Within r2SCAN+U, the (1 0 1) face of tetragonal TlBa₂Cr₂F₁₁ (I4/mmm, No. 139) is found to have an E_surf of 0.34 J/m2.

The (1 0 1) face of tetragonal Ba₃In₂O₆ (I4/mmm, No. 139) was studied in r²SCAN, where its E_surf equals 0.77 J/m2.

The (2 0 1) face of monoclinic ScHf₄NbSi₄ (Pm, No. 6) was studied in r²SCAN, where its E_surf equals 2.24 J/m2.

The (1 1 2) face of tetragonal NaBeAsO₄ (I4̄, No. 82) was studied in r²SCAN, where its E_surf equals 0.87 J/m2.

Within r²SCAN, the (1 1 1) face of tetragonal MnGaGe (P4/nmm, No. 129) is found to have an E_surf of 0.93 J/m2.

Within r²SCAN, the (1 0 0) face of cubic ScF₃ (Pm3̄m, No. 221) is found to have an E_surf of 0.67 J/m2.

Within r²SCAN, the (0001) face of trigonal Fe₅Si (P3̄m1, No. 164) is found to have an E_surf of 2.47 J/m2.

The (1 1 1) face of orthorhombic C₄N₄S₃ (Pbcn, No. 60) was studied in r2SCAN+rVV10, where its E_surf equals 0.17 J/m2.

Within r²SCAN, the (2 1 0) face of tetragonal Nb₅Te₄ (I4/m, No. 87) (remark: perhaps lowered by a distortion) is found to have an E_surf of 0.40 J/m2.

The (1 0 0) face of orthorhombic MgP₂ (Pna2₁, No. 33) was studied in r²SCAN, where its E_surf equals 0.55 J/m2.

Within r²SCAN, the (011̄5) face of rhombohedral Mg₂AlCr₃S₈ (R3̄m, No. 166) (remark: may be polar) is found to have an E_surf of 0.86 J/m2.

The (1 1 4) face of tetragonal CuZnTe₂ (I4̄2d, No. 122) was studied in r2SCAN+rVV10, where its E_surf equals 0.55 J/m2.